Simulation summary

low-density non-crystalline InGaZnO4 (mass density 5.53 g/cm³), In atom (bonded to 4 O and 1 H; to 4 O without the defect; 1.98 Å from the defect) at interstitial H (charge -1; as H on metal; nearest metals Zn at 1.6 Å, In at 2.0 Å, Zn at 3.2 Å, Zn at 3.3 Å and In at 3.7 Å)
functional: r2SCAN meta-GGA
remark: not checked against measurements; a learned potential made the glass; usually not the lowest form at this charge; without the cell's charged background, about 0.2 eV higher per unit of positive charge; with the core hole its sign may differ
initial-state ΔBE(In 1s) vs. the In mean in the defect-free film: -0.11 eV
In 1s binding energy shift in the initial-state approximation, relative to the same atom without the defect: -0.31 eV